## hexagonal Zr2PN (P63/mmc)
r²SCAN results
product of resistivity and electron mean free path along the least favourable axis: 50.4 ×10⁻¹⁶ Ω m²

## orthorhombic Pt5In (Cmmm)
r²SCAN results
product of resistivity and electron mean free path along the least favourable axis: 13.0 ×10⁻¹⁶ Ω m²